Calculated properties

* InGaZnO4 in a low-density amorphous state at 4.75 g/cm³, O atom (bonded to 2 In and 1 Ga; 2.99 Å from the defect) at an O vacancy (charge 0; the missing O was bonded to 2 In and 1 Zn; nearest metals Zn at 1.6 Å, In at 1.9 Å, In at 2.5 Å, Ga at 3.0 Å and Ga at 3.5 Å): LAK on r2SCAN geometries (remark: such values missed their lab check; a learned potential made the glass) electric quadrupole coupling constant C_Q of the O-17 nucleus 4.01 MHz